Computed values

| Compound | Space group | Case | Theory | Calculated band gap [eV] |
|---|---|---|---|---|
| trigonal H2Ca2O3 | P-3m1 | [11-20] axis strained by +1.6%, remaining dimensions unchanged | hybrid DFT (HSE06) | 5.53 |
| ZnIn2SnAs4 | I-42m | - | PBEsol0 | 1.18 |
| tetragonal NbTaSe | I4mm | - | r2SCAN+D3(BJ) | 0.00 |
| CdSnZn2O4 | Pmm2 | - | hybrid DFT (HSE06) | 0.89 |